KRh2Sn (P6_3/mmc, hexagonal) by r2SCAN -> share of the equilibrium shape on {0001} 39 %
S4Y3 (P6_3/m, hexagonal) by r2SCAN -> share of the equilibrium shape on {0001} 0.0 %
α-titanium silicon carbide by r2SCAN -> share of the equilibrium shape on {0001} 10.1 %
F6KZn2 (P-31m, trigonal) by r2SCAN -> share of the equilibrium shape on {0001} 3.7 %
Mo2C (P-31m) by r2SCAN -> share of the equilibrium shape on {0001} 6.4 %
Sb3Si3Tb10 (P-62m, hexagonal) by r2SCAN+rVV10 -> share of the equilibrium shape on {0001} 2.8 %
N2Sc3Tl (P6_3/mmc, hexagonal) by r2SCAN -> share of the equilibrium shape on {0001} 14 %
WC-type HfS (P-6m2) by r2SCAN -> share of the equilibrium shape on {0001} 2.7 %